Simulation summary

With PBEsol, we obtain for Si: the Si(001) surface with 1 B, 1 Cl and 2 H added, structure 7594d8 an energy from the start of -3.02 eV.